formula  symmetry  functional  formation energy per atom [eV per atom]
manganese nickel telluride MnNiTe2  R-3m  SevenNet-l3i5 (machine-learned potential)  -0.1